Calculated properties

According to r2SCAN, tetragonal Ti₂CrAl₅ intermetallic (space group P4/mmm, #123) has a formation energy of -0.38 eV atom⁻¹.
According to r2SCAN, cubic Ta₃VNi₈Ga₄ intermetallic (space group Pm3̄m, #221) has a shear elastic modulus of 52 GPa and an E of 144 GPa.
According to r2SCAN, orthorhombic Ba₂GeSiP₄ (space group Cmc2₁, #36) has a theoretical density of 3.87 g/cm^3 and a cohesive energy (E_coh) of 4.01 eV atom⁻¹.
According to r2SCAN, LaSc2N3 (space group P21/m) has a net spin moment of 0.00 μ_B/atom.